Calculated properties

OH-terminated amorphous SiO2 (4.1 OH nm⁻²), MoCl5 adsorbed on a full inhibitor layer of octylphosphonic acid (bound by OctPO3H2 + OH* → PC8H18O3* + H2O; 4.1 per nm²), less one molecule per cell,, slab cell with a surface area of 1.45 nm² by transition-state theory on rev-vdW-DF2//r2SCAN+rVV10 (remark: not checked against measurements; one patch of a glass that a learned potential made; the reference layer relaxed to a lower form; the slab has a lower form; with estimated vibrations) => Arrhenius activation energy of molecular desorption at 400 °C 0.61 eV, 250 °C rate constant for desorption as the intact molecule, as log10(k/s⁻¹) 10.6, 400 °C rate constant for desorption as the intact molecule, as log10(k/s⁻¹) 12.0, 550 °C rate constant for desorption as the intact molecule, as log10(k/s⁻¹) 12.8
clean (110) surface of tungsten, HfCl4 adsorbed on a full inhibitor layer of (3-aminopropyl)triethoxysilane (bound by APTES → SiC7H18NO2* + C2H5O*; 1.3 per nm²), slab cell with a surface area of 1.48 nm² by transition-state theory on r2SCAN+rVV10 (remark: not checked against measurements; the adsorbed precursor has a lower state, perhaps behind a barrier; the reference layer relaxed to a lower form; with estimated vibrations) => Arrhenius activation energy of molecular desorption at 250 °C 0.38 eV, log₁₀ of the Arrhenius prefactor for desorption of the intact molecule, in s⁻¹, at 250 °C 16.5, 150 °C rate constant for desorption as the intact molecule, as log10(k/s⁻¹) 11.9, 250 °C rate constant for desorption as the intact molecule, as log10(k/s⁻¹) 12.8
clean (10-10) surface of ruthenium, HfCl4 adsorbed on a full inhibitor layer of (dimethylamino)trimethylsilane (bound by SiMe3(NMe2) → SiC5H14N* + ½ H2; 2.2 per nm²), less one molecule per cell,, slab cell with a surface area of 0.92 nm² by transition-state theory on rev-vdW-DF2//r2SCAN+rVV10 (remark: not checked against measurements; its electronic state is in doubt; r2SCAN+rVV10's magnetism here may be an artefact; with estimated vibrations) => Arrhenius activation energy of molecular desorption at 250 °C 3.17 eV, 150 °C rate constant for desorption as the intact molecule, as log10(k/s⁻¹) -19.9, 250 °C rate constant for desorption as the intact molecule, as log10(k/s⁻¹) -12.7, 350 °C rate constant for desorption as the intact molecule, as log10(k/s⁻¹) -7.8
amorphous HfO2 with 6.7 OH per nm², trimethylgallium adsorbed on a full inhibitor layer of aniline (bound by aniline + OH* → C6H6N* + H2O; 4.2 per nm²), 1.19 nm² cell by transition-state theory on optB88-vdW//r2SCAN+rVV10 (remark: not checked against measurements; one patch of a glass that a learned potential made; with estimated vibrations) => Arrhenius activation energy of molecular desorption at 250 °C 0.53 eV, 150 °C rate constant for desorption as the intact molecule, as log10(k/s⁻¹) 9.8, 250 °C rate constant for desorption as the intact molecule, as log10(k/s⁻¹) 11.0, 350 °C rate constant for desorption as the intact molecule, as log10(k/s⁻¹) 11.8
bare TiN(100), bis(ethylcyclopentadienyl)ruthenium adsorbed on a full inhibitor layer of 1,2-ethanedithiol (bound by ethanedithiol → C2H5S2* + ½ H2; 3.4 per nm²), less one molecule per cell,, 1.78 nm² cell by transition-state theory on rev-vdW-DF2//r2SCAN+rVV10 (remark: not checked against measurements; the reference layer relaxed to a lower form; with estimated vibrations) => Arrhenius activation energy of molecular desorption at 250 °C 0.92 eV, 150 °C rate constant for desorption as the intact molecule, as log10(k/s⁻¹) 7.2, 250 °C rate constant for desorption as the intact molecule, as log10(k/s⁻¹) 9.4, 350 °C rate constant for desorption as the intact molecule, as log10(k/s⁻¹) 10.8
clean (111) surface of copper, bis(ethylcyclopentadienyl)ruthenium adsorbed on a full inhibitor layer of 1-hexene (bound by BuCHCH2 → C6H11* + ½ H2; 2.7 per nm²), slab cell with a surface area of 1.48 nm² by transition-state theory on optB88-vdW//r2SCAN+rVV10 (remark: not checked against measurements; with estimated vibrations) => Arrhenius activation energy of molecular desorption at 250 °C 0.99 eV, 150 °C rate constant for desorption as the intact molecule, as log10(k/s⁻¹) 6.5, 250 °C rate constant for desorption as the intact molecule, as log10(k/s⁻¹) 8.8, 350 °C rate constant for desorption as the intact molecule, as log10(k/s⁻¹) 10.3